Calculations on a surface Zr atom (bonded to 6 O, and to N of the adsorbate; 1.1 Å below the adsorbate-free surface's top heavy atom; one of 4 alike) beside the adsorbed product of the step Hf(NMe2)3* → Hf(NMe2)2* + NMe2* (earlier: Hf(NMe2)4 dissociates at its bond to NMe2) on bare (-111) surface of monoclinic ZrO2 (adsorption density 0.75 nm⁻²) with HSE06 ΔSCF on r2SCAN+rVV10 geometries (remark: its lab check passed, but had no case like this; its calibration, in a metal, may not carry over; the product may have lower forms; less sure for a transition metal in a compound) yield a Zr 3d5/2 BE (vs. E_vac of the adsorbate-free surface, one-point calibration to experiment) of 186.64 eV.